DFT results

Calculations on cubic scandium nitride (110) (16.0 Å film) with DFT (PBEsol) (remark: doubtful: the gap is so narrow that the bands may be crossed or inverted) yield a computed smallest direct gap of 0.552 eV. In the lab, bulk ScN (rock-salt, Fm-3m) shows a smallest direct gap of 2.1 eV. Calculations on Al4P2NAs [Pm] with DFT (PBEsol) yield an E_mix (ref. Al4P3As and Al4N3As, both Amm2) of 108.1 meV atom⁻¹. With DFT (r2SCAN), we obtain for LaPt5 [Cmmm] a DOS within ~0.4 eV of EF of 0.619 states/eV per atom. Calculations on Ti2Ru2IrRhAl2 [I4mm] with DFT-LDA (remark: doubtful: it includes the strain energy of another functional's geometry) yield an enthalpy of formation of -0.9 eV per atom. Calculations on Cl substituting for S in a sheet of GeS (1 in 16) with DFT (PBE) yield a substitutional energy of 0.6 eV. Calculations on Fe4CoNi2 (0001) [R-3m] (11.5 Å film) with DFT (PBE) yield a work function φ of 3.9 eV. With BLYP, we obtain for InGaAs2 [P3m1] a computed band gap Eg of 0.0 eV. Experiment gives Ga0.5In0.5As (alloy) a band gap of 0.8 eV (polycrystal, 100 K, direct, n = 5e16 to 2.5e18 cm-3, photoconductivity). Calculations on Ta3NbN4O4 [Cm] with HSE06@PBE yield a computed band gap Eg of 3.3 eV. Calculations on Hg_In in InGaAl2O6 [Cm] (1 in 4) with PBEsol0 yield a computed max. energy gap near EF of 2.494 eV, a computed E_LUMO − E_HOMO of 1.605 eV, a total spin moment per cell of 1 Bohr magnetons and a maximum site-projected spin moment of 0.350 Bohr magnetons. Calculations on Be2YNbSi2 [P-3m1] with PET-OMat-S (machine-learned potential) yield an isotropic shear modulus μ (Hill approximation) of 109.2 GPa, a VRH Young's modulus of 255.1 GPa, an elastic stiffness constant C11 of 290.8 GPa, an elastic stiffness constant C12 of 63.59 GPa, an elastic stiffness constant C13 of 60.43 GPa and an elastic stiffness constant C33 of 213.7 GPa. Calculations on a neutral Zr vacancy (site 2 of 2) in Zr2GeSiO8 [I-4] (24-atom cell) with WC yield a total spin moment per cell of 4 Bohr magnetons and a maximum site-projected spin moment of 0.727 Bohr magnetons. Calculations on Na2PdAs2 (100) [Cmcm] (12.0 Å film) with DFT (PBEsol) yield a work function φ of 3.1 eV. With rev-vdW-DF2, we obtain for C_i⁰ in Ge7C [P3m1] (32-atom cell, C-rich) (remark: doubtful: it includes the strain energy of another functional's geometry) an energy of formation of 1.4 eV. Calculations on InGaO3 [Cm] with PBE0@PBE yield a computed band gap Eg of 3.4 eV. In experiments on InGaO3 (β-Ga2O3 type, C2/m), the band gap is 3.3 eV (approximate). Calculations on Ga substituting for Al (14-fold site) in PtNi2Al3 [Cmmm] (8.33% Ga) with DFT (PBEsol) yield a DOS within ~0.4 eV of EF of 0.382 states/eV per atom. With DFT-LDA, we obtain for a nanosheet of stannous sulfate [Pnma] (2 layers) a computed smallest direct gap of 3.851 eV. With revPBE, we obtain for Cd6S3TeSe2 [P31m] an average electron effective mass of 0.09 m_e. With DFT (r2SCAN), we obtain for tantalum (110) [Im-3m] (20.9 Å film) a DOS within ~0.2 eV of EF of 1.240 states/eV per atom. Calculations on face-centered cubic gold (001) (8.2 Å film) with DFT (PBEsol) yield a surface energy σ of 1.2 J m-2. In the lab, Au (Fm-3m) shows a mean surface energy of 1.39 J/m² (polycrystal). Calculations on P substituting for Si in SiGe [Pmma] (1 in 16) with DFT (PBE) (remark: doubtful: it includes the strain energy of another functional's geometry) yield a substitutional energy of 0.5 eV. With DFT (PBEsol), we obtain for SnGe3Si4C8 [R3m] a mean atomic volume of 12 Å³ per atom. With DFT-LDA, we obtain for zinc-blende FeN [F-43m] a DOS within ~0.2 eV of EF of 0.634 states/eV per atom and a ⟨vF⟩ of 3.770 10⁵ m/s. Calculations on a nanosheet of Li4OI2 with hybrid DFT (HSE06) yield an ionization potential of 6.7 eV. With optB88-vdW, we obtain for WMoTe4 [P21/m] a DOS within ~0.4 eV of EF of 0.331 states/eV per atom. With PBE+D3(BJ), we obtain for Mo_Nb⁰ in NbMoS4 [P-6m2] (24-atom cell, from the pure elements) an energy of formation of 0.4 eV. Calculations on a nanosheet of cobalt(II) bromide with DFT-LDA yield a computed band gap Eg of 0.0 eV. Calculations on v_O⁰ (site 3 of 3) in B-tantalum pentoxide (28-atom cell, Ta-rich) with DFT (r2SCAN) yield an energy of formation of 2.4 eV. With DFT (r2SCAN), we obtain for Na2LiBi3S6 [C2/m] a highest Γ-point phonon frequency of the simulation cell of 260.0 1/cm. With rSCAN, we obtain for CsGeBr2Cl [Cm] a computed smallest direct gap of 1.604 eV. With hybrid DFT (HSE06), we obtain for a nanosheet of Bi2PCl2I [Pmn21] (2 layers) a computed smallest direct gap of 1.679 eV. With DFT (PBEsol), we obtain for Co substituting for Ni in Fe2Ni [P-3m1] (1 in 9) a cell parameter a of 3.959 angstrom, a cell length c of 2.417 angstrom, an average distance from the dopant site to its 8 nearest neighbors of 2.415 angstrom and a per-atom volume change ΔV/V0 of 0.106 %. Calculations on SrCuP [P63/mmc] with DFT (r2SCAN) yield a DOS within ~0.4 eV of EF of 0.096 states/eV per atom.